Calculations on a surface Hf atom (bonded to 6 O and H; 1.0 Å below the adsorbate-free surface's top heavy atom) beside reacted SiH3(NiPr2) (split into C6H16NSi (on Hf and O) and H (on Hf)) on bare, unpassivated (001) surface of the monoclinic polymorph of HfO2 (adsorbed at a surface density of 0.95 × 10¹⁴ per cm²) with PBEsol ΔSCF on r2SCAN+rVV10 geometries (remark: its lab check passed, but had no case like this; the surface is metastable, as it has a lower form; other products may be lower; less sure for a transition metal in a compound) yield a Hf 4f7/2 BE shift from the substrate signal of -0.23 eV.